{"formula": "monoclinic HfO₂", "case": "Ti_Hf–C_O complex, charge +1, spin 1/2, on the O site with 3 Hf at a mean 2.08 Å, about C1 symmetry, nucleus: Hf with 6 O at 2.03 to 2.24 Å and 1 C at 2.68 Å, 2.68 Å from the atom with the most spin", "xc": "r²SCAN on HSE06 geometries", "remark": "this charge is never the stable one", "Voronoi spin population of the atom [electrons]": 0.014}
{"formula": "a-SiO₂ after densification", "case": "one NO molecule, at one cell's bottleneck, in a ring of 10 Si and 10 O atoms, centred 2.04 Å from the nearest atom of the undisturbed glass, closest contact N to O 2.23 Å", "xc": "PBE0-D3(BJ) on r²SCAN+rVV10 geometries", "remark": "not checked against measurements; the glass is a bond-switching model; the search can miss sites where the gas takes an electron or reacts", "overall permeation barrier along the optimal minimum-energy path (MEP) through the glass, referenced to the isolated gas species [eV]": 1.72, "E_a for diffusion (highest transition state on the easiest route through the glass vs. the most stable site) [eV]": 1.74}
{"formula": "amorphous In-Ga-Zn oxide (In:Ga:Zn = 3:2:1)", "case": "O atom (neighbours Ga at 1.93 Å (which has 4 O), In at 2.04 Å (4 O), In at 2.20 Å (5 O), In at 2.50 Å (5 O); 2.03 Å from the defect) at an O vacancy (charge +2; the missing O was bonded to 1 In, 1 Ga and 1 Zn; nearest metals Ga at 2.1 Å, Zn at 2.1 Å, In at 2.2 Å, Ga at 3.1 Å and Ga at 3.3 Å), 1 eV broadening, energy scale calibrated to ZnO's measured peak", "xc": "r²SCAN with a full core hole", "remark": "such values missed their lab check; a learned potential made the glass", "rising-edge energy at 0.25 Mb in the O K-edge absorption spectrum [eV]": 532.05, "absorption-weighted mean photon energy ⟨E⟩ at the O K edge from 528 to 548 eV [eV]": 538.60, "O K-edge XAS peak position (1st of 2 peaks) [eV]": 533.5, "O K-edge absorption peak energy (2nd of 2 peaks) [eV]": 537.5}
{"formula": "pristine rutile GeO₂(110) after adsorption of 1.9 HF/nm²", "case": "surface area of 1.07 nm² per cell", "xc": "r²SCAN+rVV10", "remark": "from a provisional projection; sensitive to the slab's thickness", "mean F-Ge ICOHP for added F bonded to 1 Ge [eV]": -6.92, "ICOBI-derived mean bond order of F–Ge bonds formed by added F having 1 Ge in the first coordination shell": 0.58}
{"formula": "gas-phase addition of CH₄ to copper mono(acetylacetonate) affording CuH(acac)(CH₃)", "case": "acac: acetylacetonate", "xc": "ωB97X-D3(BJ)", "remark": "a species has a lower, rearranged form; a species is a high-lying triplet, not what would really form", "r(C···H) in the product (cleaved bond) [Å]": 3.21, "C–H Mayer bond order in the product (broken bond)": 0.00, "length of the newly formed Cu–C bond in the product [Å]": 2.54, "Mayer bond order (MBO) of the newly formed Cu–C bond in the product": 0.19, "length of the newly formed Cu–H bond in the product [Å]": 1.51, "Mayer bond order (MBO) of the newly formed Cu–H bond in the product": 0.93}
{"formula": "SiH₂I₂* dissociation to SiHI₂* + H* on the Ru/Si termination of CsCl-type RuSi(110), O-precovered at 12.3 nm⁻²", "case": "in-plane cell area 0.97 nm²", "xc": "harmonic transition-state theory on optB88-vdW//rev-vdW-DF2", "remark": "the same calculation in rev-vdW-DF2 missed its lab check on clean surfaces' barriers; the layer has a lower arrangement that the search missed; the surface itself rearranges; counts from the reactant's rearranged layer; the search may have missed a lower arrangement of the layer; may include a further rebuilding of the surface", "base-10 logarithm of the reaction probability per incident gas molecule at 300 °C, if not blocked by the layer": -6.3}
{"formula": "a-InGaZnO₄ terminated by OH at an areal density of 6.9 nm⁻²", "case": "band of the rock of CH3 bonded to C (mixed with the twist of CH2 bonded to C and Zn; the lower in wavenumber of 2 such; 2 modes per cell) at the reacting site before the step O-H* + O-ZnEt* → (O)2Zn* + C2H6 (earlier: ZnEt2 binds at O-H and loses Et as C2H6), in-plane cell area of 1.2 nm²", "xc": "rev-vdW-DF2", "remark": "not checked against measurements; one small patch, and a learned potential made the glass", "absolute IR intensity A per cell (E-field perpendicular to the surface) [km/mol]": 0.9}
{"formula": "initially bare diamond(100), with symmetric dimers (2×1), after adsorbing 4.0 HCl per nm²", "case": "surface area of 1.01 nm² per cell", "xc": "HSE06//r²SCAN+rVV10", "remark": "r2SCAN+rVV10 missed its lab check on level shifts; r2SCAN+rVV10's magnetism here may be an artefact", "shift of the vacuum level from the unmodified surface, relative to the potential deep in the slab [eV]": -0.31}
{"formula": "monoclinic ZrO2", "sg": "P21/c", "case": "Ti on Zr's site, charge -1, spin 1/2, about C1 symmetry, nucleus: Zr with 7 O at 2.08 to 2.27 Å, 3.45 Å from the atom with the most spin", "xc": "PBEsol on HSE06 geometries", "remark": "not checked against measurements", "⁹¹Zr nuclear quadrupole coupling constant (NQCC) [MHz]": -18.7}
{"formula": "ZrN (100) surface, bare before adsorption, with 2.4 × 10¹⁴ Cl atoms/cm² adsorbed", "case": "surface area of 0.84 nm² per cell", "xc": "r²SCAN+rVV10", "mean QTAIM (Bader) atomic charge in the starting surface, surface Zr subsequently bonded to 1 added Cl [e]": 1.99, "⟨q_Bader⟩ after modification, surface Zr coordinated by 1 added Cl [e]": 2.20, "average initial length of the Zr–N back bonds left unbroken by the modification, for surface Zr atoms that bond to 1 added Cl [Å]": 2.268, "average length of the unbroken Zr–N back bonds after surface modification, for surface Zr atoms with 1 added Cl attached [Å]": 2.314}
{"formula": "HCOOH* decomposition to CHOH* and O* on the (211) face of rhodium carrying 1.7 acetylacetonate groups per square nanometer", "case": "1.78 nm² cell, acac: acetylacetonate", "xc": "RPBE//rev-vdW-DF2", "intrinsic activation energy of the surface step, from the adsorbed reactant [eV]": 1.08, "E_a of the reverse step, with the products adsorbed apart as the reference [eV]": 1.23}
{"formula": "4H-SiC", "case": "V_C–Ge_Si complex, on a hexagonal Si lattice site and a quasi-cubic C lattice site, total spin moment 0 μB in the +2 charge state and 1 μB in the +1 charge state", "xc": "r2SCAN meta-GGA", "remark": "such barriers missed their lab check, and real ones can be far lower", "Marcus electron-capture barrier, q = +2 [eV]": 0.39, "classical thermal barrier for hole capture from the 1D configuration-coordinate model, starting charge state +1 [eV]": 0.21, "Marcus barrier for hole capture in charge state +1 [eV]": 0.22}